First-principles data

Calculations on a gain peak (mostly the Ge-H stretch of GeH bonded to two Si) in the infrared difference spectrum (after less before, reacting groups only, field normal to the surface, 20 cm-1 line width) of the step Cl* + H* → HCl(g) (with both atoms from the first of two neighbouring top atoms that aren't dimerised (SiH-Cl and GeH-H); each site atom also has an outer H) on (2×1) Si(001) with H termination everywhere else (2.4 nm² cell) with r2SCAN+rVV10 (remark: the product may have lower forms) yield a harm. freq. of 2062 cm⁻¹.
Calculations on the band of the bend of OH bonded to Si (mixed with the Si-O stretch of OH bonded to Si; motion of the slab's own bonds; the lower in wavenumber of 2 such; one mode per cell) at the reacting site before the step O-H* + SiCl4 → O-SiCl3* + HCl on amorphous SiO2 with 4.1 OH per nm² (1.5 nm² cell) with r2SCAN+rVV10 (remark: such values missed their lab check in r2SCAN+rVV10; one small patch, and a learned potential made the glass; less sure, as it couples to atoms that were held) yield a harm. freq. of 830 cm⁻¹.